Calculated properties

O vacancy near the SiO₂/4H-SiC interface on the polar basal-plane faces, 2.6 Å into the amorphous SiO2 from interface 1, the Si face, (0001), of 4H-SiC against SiO2, at a site bonded to 2 Si by TASK (remark: one site in one model; one charge is only metastable; the carrier is trapped on other atoms nearby; the same calculation in HSE06 missed its lab check) -> (+1/0) charge transition level above the VBM of 4H-SiC -0.26 eV
Cu₂O(100) with bridging OH at an areal density of 5.6/nm², standing in for copper's native oxide, reaction O-H* + Ru(chd)(CO)3 → O-Ru(CO)3(chd·H)* (Ru(chd)(CO)3 = tricarbonyl(1,3-cyclohexadiene)ruthenium), 1.43 nm² cell by HSE06-D3(BJ)//r²SCAN+rVV10 (remark: r2SCAN+rVV10 missed its lab check on barriers; a lower path may exist) -> surface reaction barrier starting from the adsorbed state 1.82 eV, transition-state energy relative to the separated reactants 0.95 eV
a-InGaZnO₄ (cooling rate 270 K/ps), O atom (bonded to 3 In and 1 Zn at 1.88 to 2.33 Å), defect-free, quenched sample 6 by HSE06 on r²SCAN geometries (remark: such values missed their lab check; a learned potential made the glass) -> ¹⁷O quadrupole coupling constant (C_Q) 2.48 MHz
a 3-atom Ni cluster on bare monoclinic HfO2(-111), lowest form found, unreacted with the surface by rev-vdW-DF2 (remark: the same calculation in r2SCAN+rVV10 missed its lab check) -> energy per atom relative to the bulk metal 1.81 eV